Calculated properties

compound, system, functional, formed Mo-S bond length in the final state (FS) [Å], formed H-O bond length in the final state (FS) [Å]
hydroxylated α-cristobalite SiO2(101) with 4.9 single silanols per nm², "reaction O-MoCl4* + H2S → O-MoCl3(SH)* + HCl (co-reactant's ligand exchange; following O-H* + MoCl5 → O-MoCl4* + HCl; the grafted Mo is bonded to one O of the surface), lateral cell area of 1.63 nm²", r²SCAN+rVV10, 2.31, 0.96